First-principles data

r2SCAN+U gives Mg8Mn3O11 in R-3m a u<sub>rms</sub>,∥c(Mg, 298 K) of 0.065 Å, an rms thermal displacement of Mg atoms normal to the c axis at 298 K of 0.066 Å, a u<sub>rms</sub>,∥c(Mn, 298 K) of 0.068 Å, an rms thermal displacement of Mn atoms normal to the c axis at 298 K of 0.070 Å, a u<sub>rms</sub>,∥c(O, 298 K) of 0.067 Å and an rms thermal displacement of O atoms normal to the c axis at 298 K of 0.067 Å.

r2SCAN meta-GGA predicts that CsCaN<sub>3</sub>O<sub>6</sub> in R3 has a u<sub>rms</sub>,∥c(O, 298 K) of 0.168 Å and an rms thermal displacement of O atoms normal to the c axis at 298 K of 0.165 Å.